{"compound": "bimolecular gas-phase exchange VCl4 + SiH2Cl2 → VHCl3 + SiHCl3", "method": "transition-state theory with Eckart tunneling on PBE0-D3(BJ)//ωB97X-D3(BJ)", "remark": "not checked against measurements", "log10 k_HPL at 100 °C (k in cm³/molecule/s)": -26.7, "log10 k_HPL at 200 °C (k in cm³/molecule/s)": -24.1, "log10 k_HPL at 300 °C (k in cm³/molecule/s)": -22.4, "log10 k_HPL at 400 °C (k in cm³/molecule/s)": -21.2}